| Compound | Space group | Case | Functional | Remark | ΔEf [eV/atom] | experiment |
|---|---|---|---|---|---|---|
| BrK2NaO | P4/mmm, tetragonal | - | PBEsol | - | -1.4 | - |
| Ba2MgS2Br2 | I4/mmm | - | BLYP+D3(BJ) | - | -2.5 | - |
| LiLuTe2 | P3m1, trigonal | - | HSE06 | - | -1.4 | - |
| CuV | P4/mmm, tetragonal | - | PET-OMat-S (machine-learned potential) | - | 0.1 | - |
| CaRhSn3 | I4mm, tetragonal | - | BEEF-vdW | - | -0.4 | - |
| O6Pt3Zn | Cmmm, orthorhombic | - | PBEsol | - | -0.8 | - |
| Au2InPd2Sb | P-4m2 | - | PBEsol | - | -0.1 | - |
| SrHfF6 | Fm-3m | started as Fm-3m | LDA | doubtful: it includes the strain energy of another functional's geometry | -4.1 | - |
| KAlO2 (potassium aluminate) | P63/mmc, hexagonal | - | r2SCAN | - | -2.6 | KAlO2 (Pbca): formation enthalpy -1141 kJ/mol (298 K) |
| Ge4Se3SnTe2 | R3m, rhombohedral | - | PBEsol | - | -0.2 | - |
| Au2GeHgTe4 | I-42m, tetragonal | - | LDA | - | 0.0 | - |
| Sr3CaSe8 | P2 | - | OFR2 | - | -1.4 | - |
| CaO4Zn3 | Pm-3m, cubic | - | PBEsol | - | -1.7 | - |
| AsBaPt2 | I-42d, tetragonal | - | PET-OMat-S (machine-learned potential) | - | -0.8 | - |
| chalcopyrite zinc germanium arsenide | I-42d, tetragonal | - | TM | - | -0.1 | formation enthalpy -73.2 kJ/mol, or -0.19 eV/atom |
| AgBaNaS4Sn | I-4, tetragonal | - | LDA | doubtful: it includes the strain energy of another functional's geometry | -1.0 | - |
| CuIn4Pt | I422, tetragonal | - | LDA | doubtful: it includes the strain energy of another functional's geometry | -0.2 | - |
| Ag2I6Te | P-31m, trigonal | - | MACE-MPA-0+D3(BJ) (machine-learned potential) | - | -0.5 | - |
| La2Al3C | Imm2 | - | optB88-vdW | doubtful: it includes the strain energy of another functional's geometry | -0.2 | - |
| BaCaSr2Te4 | Cmmm, orthorhombic | - | HSE06 | - | -1.9 | - |
| Pt7Zn | Fm-3m, cubic | - | MS2 | doubtful: it includes the strain energy of another functional's geometry | -0.2 | - |
| AgAl3Ti4 | Pmmm, orthorhombic | - | SOGGA | - | -0.3 | - |
| LiMgPtSb | F-43m, cubic | - | HSE06 | - | -0.7 | - |
| Ni2PbO4 | Fd-3m | - | r2SCAN | - | -1.1 | - |